Computed values

- decomposition of surface-bound RhCl(CO)2 to surface-bound Rh(CO)2 and Cl on Rh(111) with 5.0 coadsorbed C2H5 per nm², 1.01 nm² cell: rev-vdW-DF2 Rh-Cl distance in the transition state (breaking bond) 2.85 Å, magnitude of the transition state's imaginary frequency (rigid slab) 29 cm-1, net Bader charge on the adsorbate in the transition state -0.61 e, zero-point correction to the forward barrier -0.02 eV